monoclinic ordered Sc0.5Al0.5N (Cm), Cd_Al center, biaxially strained by +1.5% in the (10-10) plane ({211} in cubic notation), substituted fraction 1/9 | DFT-PBE | calculated max. energy gap near E_F 2.606 eV | calculated ε(lowest unoccupied) − ε(highest occupied) 0.000 eV